Calculated properties

compound, symmetry, theory, average linear CTE at 300 K (r2SCAN) [ppm/K], r²SCAN mean coefficient of linear thermal expansion (CLTE) between 300 and 1000 K [ppm/K], mode-averaged Grüneisen parameter at 300 K calculated with the r²SCAN functional, "αV BT (300 K, r²SCAN) [MPa/K]"
Cd2MnTe3, "P3m1, No. 156", "r2SCAN, quasi-harmonic to first order", 5.3, 5.6, 0.53, 0.63